compound	space group	system	functional	remark	hafnium-177 hyperfine interaction tensor eigenvalue closest to zero [MHz]	hafnium-177 hyperfine interaction tensor eigenvalue with the middle absolute value [MHz]	¹⁷⁷Hf principal hyperfine coupling constant (largest in magnitude) [MHz]
m-HfO₂	-	Lu–W defect pair (LuHf–WHf), charge -1, spin 1, about C1 symmetry, nucleus: Hf with 7 O at 2.00 to 2.28 Å, 3.39 Å from the atom with the most spin	hybrid DFT (HSE06)	hardly checked against measurements for such a metal; the isotropic part lacks core polarization	3.52	3.99	4.94
HfSiO4	I41/amd	P on Si's site next to a vacancy of Hf, charge 0, spin 1/2, about C1 symmetry, nucleus: Hf with 8 O at 2.10 to 2.27 Å, 4.55 Å from the atom with the most spin	hybrid DFT (HSE06)	this charge is never the stable one; the isotropic part lacks core polarization	-1.33	-1.39	-1.51